r2SCAN + a wind-force scattering model predicts that the jump of one solute Ag atom into a neighboring Ta vacancy in Ta (space group Im-3m) (2.86 Å jump with fractional vector 0.5, 0.5, 0.5) (remark: this method missed its lab check; the calculated sign isn't robust; its sign is often wrong in transition metals) has a wind effective valence times resistivity, K, with the current parallel to the atomic jump (negative sign for a wind force along the electron flow) of 36 uOhm cm.

r2SCAN+rVV10 predicts that yttrium-doped Hf0.5Zr0.5O2 in the polar Pca2_1 phase, Y on 6.25% of cation sites with compensating V_O on 1.56% of O sites ((001)-oriented film at -3% biaxial strain, single Hf15Zr15Y2O63 special quasirandom structure) has an Y effective coordination number of 6.3, a mean bond length around Y of 2.232 Å, a Hf effective coordination number of 6.7, a mean bond length around Hf of 2.107 Å, a Zr effective coordination number of 6.7 and a mean bond length around Zr of 2.119 Å.